With DFT (r2SCAN), we obtain for Ho4Zr3O12 [P-1] a volume of 13.1 Å³/atom.

Calculations on Cu4HfSe4 [P-43m] (temperature: 300) with DFT (r2SCAN) yield a lattice thermal conductivity along c at 300 K by the Boltzmann equation in r2SCAN of 2.40 W/(m K).